Calculated properties

| Compound | Space group | Case | Method | Remark | Result |
|---|---|---|---|---|---|
| NiFeB₂ | Pmn2₁, no. 31 | (010) slab, 5.2 Å film | DFT-PBE | doubtful | mean distance to the closest neighbouring atom 1.918 angstrom; film thickness measured between the outermost atomic centers 4.047 angstrom; min. internuclear distance 1.803 angstrom |
| In₃K | Fm-3m, no. 225 | (110) slab, 10.7 Å film | DFT-PBEsol | - | mean distance to the closest neighbouring atom 3.147 angstrom; film thickness measured between the outermost atomic centers 11.50 angstrom; min. internuclear distance 2.971 angstrom |
| Sn₂GeSeTe₂ | P3m1, no. 156 | (11-20) slab, 4.3 Å film | DFT-PBE | - | mean distance to the closest neighbouring atom 2.791 angstrom; film thickness measured between the outermost atomic centers 2.110 angstrom; min. internuclear distance 2.580 angstrom |
| Cu₂ZrSc | P4/mmm, no. 123 | (110) slab, 9.0 Å film | DFT-PBEsol | - | mean distance to the closest neighbouring atom 2.640 angstrom; film thickness measured between the outermost atomic centers 7.165 angstrom; min. internuclear distance 2.629 angstrom |
| Hf₃As₂S₃ | P-62m, no. 189 | (10-10) slab, 18.5 Å film | DFT-PBEsol | - | mean distance to the closest neighbouring atom 2.499 angstrom; film thickness measured between the outermost atomic centers 16.67 angstrom; min. internuclear distance 2.282 angstrom |
| VTa₂CN₂ | Amm2, no. 38 | (010) slab, 9.0 Å film | DFT-PBE | - | mean distance to the closest neighbouring atom 1.972 angstrom; film thickness measured between the outermost atomic centers 7.769 angstrom; min. internuclear distance 1.868 angstrom |
| CuNi3Sn2 | - | (001) film, about 13 Å thick ({001} on the underlying tetragonal axes), with Si for the outermost Sn | DFT-PBE | - | mean distance to the closest neighbouring atom 2.446 angstrom; thickness between the outermost atoms 9.814 angstrom; separation between a replacement atom and the closest atom in the rest of the thin film 2.336 angstrom |
| Mo₂W | I4/mmm, no. 139 | (110) slab, 6.6 Å film | DFT-PBEsol | - | mean distance to the closest neighbouring atom 2.649 angstrom; film thickness measured between the outermost atomic centers 4.310 angstrom; min. internuclear distance 2.637 angstrom |
| Co | Fm-3m, no. 225 | (001) slab, 12.1 Å film | DFT-PBEsol | - | mean distance to the closest neighbouring atom 2.419 angstrom; film thickness measured between the outermost atomic centers 10.27 angstrom; min. internuclear distance 2.402 angstrom |
| PtRh | R-3m, no. 166 | (11-20) slab, 9.7 Å film | DFT-PBE | - | mean distance to the closest neighbouring atom 2.673 angstrom; film thickness measured between the outermost atomic centers 8.124 angstrom; min. internuclear distance 2.635 angstrom |
| CoRuSi₂ | - | (001) film, about 9 Å thick, with Ir for the outermost Ru | DFT-PBEsol | - | mean distance to the closest neighbouring atom 2.333 angstrom; thickness between the outermost atoms 7.479 angstrom; separation between a replacement atom and the closest atom in the rest of the thin film 2.361 angstrom |
| BiSbSe₂Te | R3m, no. 160 | sheet, 1 layer | PBE+D3(BJ) | - | mean distance to the closest neighbouring atom 2.896 angstrom; thickness between the outermost atoms 7.251 angstrom; cell parameter a 4.135 angstrom |